HSE06 ΔSCF on r2SCAN geometries run on a-InGaZnO (In:Ga:Zn = 4:1:1), In atom (neighbours O at 2.05, 2.12, 2.15, 2.15 and 2.19 Å; nearest metal In at 3.03 Å), defect-free, quenched sample 4 (remark: not checked against measurements; a learned potential made the glass) finished: core-level In 3d binding-energy shift (relative to its element's mean in the defect-free film) = 0.05 eV
PBEsol run on perovskite SrTiO3 with 1 Al for Ti and 1 Ta for Ti in 8 formula units, lowest arrangement found, stress-free, space group Pm, pseudocubic axes a ≤ b ≤ c (remark: the same calculation in PBEsol on the r2SCAN+rVV10 structure missed its lab check) finished: optical permittivity along a = 5.68, optical permittivity along b = 5.68, optical permittivity along c = 5.85
LC-ωPBE-D3(BJ)/SMD//B3LYP-D4 with no outer waters run on aqueous conversion of [MoO2(H2PO4)2(H2O)2] (distorted octahedral, singlet, ligand bound by 2 phosphoryl O, protonated at phosphoryl O ×4) to [MoO2(H2PO4)2(H2O)] (octahedral, singlet, ligand bound by 3 phosphoryl O, protonated at phosphoryl O ×4), balanced by liquid water; ligand, in any protonation state: phosphate (remark: not checked against measurements) finished: standard Gibbs energy change at 25 °C = 5.2 kJ/mol
transition-state theory on r2SCAN+rVV10 with rev-vdW-DF2's prefactor run on individual Sn adatom on the bare Ta-terminated (0001) face of θ-phase TaN (remark: this method missed its lab check on barriers; the program warned about an electronic state; the slab's magnetism may be an artefact) finished: rate per path of hopping in the easiest direction (25 °C) = 1.2e+09 s⁻¹, rate per path of hopping in the easiest direction (100 °C) = 5.4e+09 s⁻¹, rate per path of hopping in the easiest direction (250 °C) = 2.8e+10 s⁻¹, rate per path of hopping in the easiest direction (400 °C) = 7.1e+10 s⁻¹
scalar-relativistic CCSD(T) run on isolated neutral Na–Nb atom pair, lowest electronic state found, relative to the separate atoms (remark: not checked against measurements; less sure, as one determinant describes the pair poorly) finished: interaction energy (1.6 Å apart) = 7.522 eV, interaction energy (1.8 Å apart) = 3.509 eV, interaction energy (2 Å apart) = 1.604 eV, interaction energy (2.2 Å apart) = 0.309 eV, interaction energy (2.4 Å apart) = -0.416 eV, interaction energy (2.6 Å apart) = -0.791 eV
HSE06 on r2SCAN geometries run on a-Ga-Zn-O (cation ratio Ga:Zn = 5:1), O atom (bonded to 2 Ga; 3.61 Å from the defect) at interstitial H (charge -1; as H on metal; nearest metals Ga at 1.6 Å, Ga at 2.1 Å, Ga at 3.0 Å, Ga at 3.1 Å and Zn at 3.3 Å) (remark: such values missed their lab check; a learned potential made the glass; usually not the lowest form at this charge; includes a lasting rearrangement of the glass) finished: quadrupole coupling C_Q of ¹⁷O = -5.88 MHz
transition-state theory on r2SCAN+rVV10 run on amorphous Al2O3 film surface with an areal OH density of 7.2/nm², 1,2-ethanedithiol adsorbed, 1.11 nm² cell, gas at 10 Pa (remark: not checked against measurements; one patch of a glass that a learned potential made; the slab has a lower form) finished: log10 of the equilibrium fractional coverage by the intact molecule, ignoring reactions (250 °C) = -4.5
HSE06+rVV10 on r2SCAN+rVV10 geometries run on one Li atom on free-standing pristine monolayer 1H-MoS2, at 2% biaxial tension (remark: the same calculation in r2SCAN+rVV10 missed its lab check; the saddle is unconfirmed) finished: energy relative to the free atom (at the transition state for passing through) = 1.21 eV
LC-ωPBE run on a C dangling bond (backed by three Si) near the interface of SiO2 on the polar faces of 4H-SiC, 0.8 Å into the 4H-SiC from interface 2, the C face, (000-1), of 4H-SiC against SiO2, total charge 0, reaction: C• + H2 → C-H + H (remark: one path at one site in one model; the products have a lower arrangement; the same calculation in HSE06 missed its lab check) finished: reverse barrier = 0.28 eV, reaction energy (final less initial state) = -0.08 eV
ωB97M-V//ωB97X-D3(BJ) run on the gas-phase dissociation ZrCp⁻ → Zr + Cp⁻ (remark: not checked against measurements; spin-contaminated; an atom's spin-orbit lowering may be too small) finished: dissociation energy at 0 K = 2.85 eV
ωB97M-V//ωB97X-D3(BJ) run on gas-phase dissociation Ta(NtBu)(NH2)3⁻ → Ta(NH2)3 + NtBu⁻ (remark: not checked against measurements; the ion is at best metastable) finished: dissociation energy at 0 K = 5.43 eV
ωB97M(2)//PBE0-D3(BJ) run on the gas-phase reaction PH2(SiH3) → PH + SiH4 (remark: not checked against measurements) finished: reaction enthalpy at 298 K = 235.4 kJ/mol
PBE0-D3(BJ)/SMD//B3LYP-D4 with no outer waters run on the aqueous equilibrium [Ru(C3H4N2)(H2O)5]³⁺ + C3H4N2 ⇌ [Ru(C3H4N2)2(H2O)4]³⁺ + H2O, ligand, in any protonation state: imidazole (remark: the same calculation in ωB97M-V/SMD missed its lab check; the method's mean absolute error on like measurements is 8.8 log units) finished: log10 of the binding constant at 25 °C = 12.2
r2SCAN + defect scattering theory run on Zr3Al (Pm-3m), interstitial Al (remark: not checked against measurements; a host atom left its site as it relaxed; another form has nearly the same energy) finished: residual resistivity in the dilute limit = 49.4 μΩ cm per at.%
r2SCAN+rVV10//rev-vdW-DF2 run on CH3I on Mo(111) (remark: the same calculation in rev-vdW-DF2 missed its lab check on binding energies) finished: harmonic free energy of adsorption at 10 Pa (200 °C) = -0.24 eV, harmonic free energy of adsorption at 10 Pa (300 °C) = -0.02 eV, harmonic free energy of adsorption at 10 Pa (400 °C) = 0.19 eV
r2SCAN-D4//ωB97X-D3(BJ) run on gaseous BCl3(py), name: trichloro(pyridine)boron (remark: not checked against measurements) finished: vertical ionization energy = 9.37 eV, adiabatic ionization energy = 9.19 eV, vertical electron affinity = 1.01 eV, adiabatic electron affinity = 1.46 eV, anion vertical detachment energy = 1.66 eV